Computed values

CuCdGaS3 in I-42d
functional: GLLB-SC
calculated excess of the least direct gap over the band gap in GLLB-SC: 0.00 eV

monoclinic As3 Te6 Y1 in P2₁/m
functional: GLLB-SC
calculated excess of the least direct gap over the band gap in GLLB-SC: 0.10 eV

monoclinic Na1 Nb1 S6 in Cc
functional: GLLB-SC
calculated excess of the least direct gap over the band gap in GLLB-SC: 0.09 eV

rhombohedral S1 Sb2 Te2 in R3̄m
functional: GLLB-SC
calculated excess of the least direct gap over the band gap in GLLB-SC: 0.00 eV

rhombohedral O9 Sc4 Sr3 in R3
functional: GLLB-SC
calculated excess of the least direct gap over the band gap in GLLB-SC: 0.00 eV